Calculated properties

[ωB97M-V/C-PCM//B3LYP-D4] oxidation of SiH(SiH3)2-SiH3 (a cluster analogue of silicon) at its Si-Si linkage by H2O2 plus NH3 in aqueous media, 3 extra explicit H2O, preassociated etchant at 1 mol/L, multistep oxidation (remark: this method missed its lab check): Gibbs energy barrier at 25 °C (largest rise from the reactants or any minimum reached first) = 94.0 kJ/mol, log10 of the Eyring rate per bond in s⁻¹ (25 °C, 1 mol/L of preassociated etchant) = -3.7
[rev-vdW-DF2 on r2SCAN+rVV10 geometries] single Nb adatom on a free-standing pristine GaSe monolayer (remark: the same calculation in r2SCAN+rVV10 missed its lab check; the top is a crossing of two electronic states; the highest hop lies on one face, not in the crossing): energy relative to the free atom (at the transition state for passing through) = -1.74 eV
[transition-state theory on optB88-vdW//r2SCAN+rVV10] amorphous HfO2 film surface with an areal OH density of 6.7/nm², reaction C3H9Si* + H2O → C3H10OSi + H* at a full inhibitor layer of methoxytrimethylsilane (bound by SiMe3(OMe) + H* → SiC3H9* + CH4O; 2.5 per nm²), supercell area 1.19 nm², p_gas = 10 Pa (remark: r2SCAN+rVV10 missed its lab check on layers' densities and losses; one patch of a glass that a learned potential made; with estimated vibrations): log10 of the net rate per site in s⁻¹, ignoring competing reactions (150 °C) = -13.9, log10 of the net rate per site in s⁻¹, ignoring competing reactions (250 °C) = -11.2, log10 of the net rate per site in s⁻¹, ignoring competing reactions (350 °C) = -9.3, log10 of the net rate per site in s⁻¹, ignoring competing reactions (450 °C) = -7.9
[B3LYP-D4/C-PCM] first transition state (TS1) in the aqueous reaction of H2O with Si(CH3)(NH2)2-NHSiH3 (SiCN model cluster, Si-N bond cleavage), 3 further explicit waters, in pure water, associative path; at this point: Si-O forms: Si-N distance (bond to the leaving group) = 1.721 Å, magnitude of the imaginary frequency = 144 cm-1, Si-O distance (forming bond) = 2.481 Å, angle between the forming bond and the bond to the leaving group = 79 degrees
[harmonic transition-state theory on RPBE//rev-vdW-DF2] Ti(cyclo[CCHCHCHCHCH])(C6H6)* → Ti(C6H6)* + cyclo[CCHCHCHCHCH]* on the N/Ti-terminated TiN(100) surface: log10 of the forward rate constant in s⁻¹ (200 °C) = 5.1, log10 of the forward rate constant in s⁻¹ (300 °C) = 6.5, log10 of the forward rate constant in s⁻¹ (400 °C) = 7.5, log10 of the backward rate constant in s⁻¹ (300 °C, per site at unit coverages) = 9.2
[optB86b-vdW] untwisted bilayer WSe2 with stacking sequence AbA-AbA, stacking listed bottom to top, anions in uppercase (remark: not checked against measurements; sensitive to the choice of valence shells): energy relative to AbA BcB stacking = 71.20 meV per unit cell, interlayer spacing between the facing atomic planes = 3.800 Å
[ωB97M-V/SMD//B3LYP-D4] H3O⁺-promoted acid hydrolysis of the Si–N bond at the Si(NH2)2-NH unit of the silicon nitride model ring Si(NH2)2NH(SiH2NH)2 in water, associative pathway, 3 additional explicit waters, etchant concentration 1 mol/L (remark: this method missed its lab check): electronic energy of the reactant complex relative to the separated reactants = -98.0 kJ/mol, electronic energy of the first transition state relative to the separated reactants (Si-O forms) = -77.1 kJ/mol, electronic energy of the first intermediate relative to the separated reactants (adduct) = -88.1 kJ/mol, electronic energy of the second transition state relative to the separated reactants (2 H transfers) = -72.4 kJ/mol, electronic energy of the second intermediate relative to the separated reactants (adduct) = -102.6 kJ/mol, electronic energy of the third transition state relative to the separated reactants (2 H transfers) = -55.8 kJ/mol
[r2SCAN+rVV10] amorphous SiO2 film surface with an areal OH density of 4.1/nm², reaction Si(nBu)(OH)3 → C4H11O3Si* + H* (by O-H scission, opening one of the surface's Si-O bonds; Si(nBu)(OH)3 = butyltrihydroxysilane), 1.45 nm² periodic slab model (remark: one patch of a glass that a learned potential made; the slab has a lower form): H-O distance at the transition state (a bond that the reaction forms) = 1.25 Å, O-Si distance at the transition state (a bond that the reaction forms) = 1.75 Å, O-H distance at the transition state (a bond that the reaction breaks) = 1.17 Å, O-Si distance at the transition state (a bond that the reaction breaks) = 1.90 Å, lower bound on the transition state's imaginary frequency = 1002 cm-1, zero-point correction to the transition-state energy (relative to the separated reactants) = -0.03 eV
[DFT-PBEsol] Ti-site-substituted CaTiO3 in the perovskite structure (4 Hf per 8 f.u.), space group P1, single quasi-random configuration, relaxed stress-free cell, referred to pseudocubic axes a ≤ b ≤ c (remark: not checked against measurements): lattice constant a = 3.893 Å, lattice constant b = 3.896 Å, lattice constant c = 3.908 Å, volume per formula unit = 59.25 Å³, mean bond angle at the anions that join octahedra = 148.9 degrees, largest deviation of a cell angle from 90° = 1.6 degrees
[DFT-r2SCAN] CdSe (space group P63mc), slip by 1/3[2-1-10] on (0001), in the shuffle set: slip vector length = 4.340 Å
[DFT (LDA)] vacancy-compensated Be-doped wurtzite Al0.75Sc0.25N (Be on 18.8% of cation sites, vacancies on 6.25% of N sites), zero pressure, one Al27Sc12Be9N45 SQS (remark: the same calculation in r2SCAN+rVV10 missed its lab check): electromechanical coupling kt² = 26.8 %
[r2SCAN-D4//ωB97X-D3(BJ)] the gas-phase dissociation Ti(NCO)(OMe)3 → Ti(OMe)3 + NCO (remark: not checked against measurements): bond dissociation energy at 0 K = 4.52 eV
[HSE06-D3(BJ)//r2SCAN+rVV10] (100) surface of Si0.5Ge0.5 in the 2×1 reconstruction with one H at each end of every dimer, etch step (*Si)SiH3 + *Ge-H → *Si + *Ge + SiH4(g) (SiH4 leaving, with a neighbour's H; once the site has reacted with 2 H2), 1.22 nm² cell, at the silicon atom that initially has bonds of 1.48, 1.48 and 1.49 Å to hydrogen and 2.35 Å to silicon and loses the 2.35 Å bond (remark: not checked against measurements; may include the relief of strain in an etched pit; one random arrangement of the alloy): reaction energy (to the adsorbed products, before desorption) = 1.28 eV
[DFT-HSE06] InGaZnO4 (space group P2/m), Zn on In's site, Ga and Zn ordered in rows, charge +1, spin 1, on the In site with 6 O at a mean 2.19 Å, about Cs symmetry, nucleus: In with 6 O at 2.14 to 2.22 Å, 2.19 Å from the atom with the most spin, mean of 2 alike (remark: the isotropic part lacks core polarization): principal ¹¹⁵In hyperfine value (smallest in size) = -111 MHz, principal ¹¹⁵In hyperfine value (middle in size) = -112 MHz, principal ¹¹⁵In hyperfine value (largest in size) = -118 MHz
[r2SCAN-D4//PBE0-D3(BJ)] gas-phase reaction In(OEt)3 + H2S → In(OEt)2(SH) + EtOH (remark: not checked against measurements; the reactants first form a complex; the barrier from the reactants' complex may be much higher): activation enthalpy at 298 K (one step, from separated reactants) = -54.7 kJ/mol
[DD-PBE0] substitutional nitrogen impurity (N_O) in an amorphous oxide of In and Zn in the atomic ratio 5:1, O site originally coordinated by four In atoms at 2.08, 2.13, 2.17 and 2.27 Å (remark: a learned potential made the glass; not checked against measurements, and a related check on crystals missed; one site in one model): reaction energy of filling the O vacancy (negative if favourable) (from ½N2, charge 0 when empty and -1 when filled, Fermi level at the conduction band minimum) = 0.67 eV, reaction energy of filling the O vacancy (negative if favourable) (from ½N2, charge +2 when empty and -1 when filled, Fermi level at the conduction band minimum) = 0.94 eV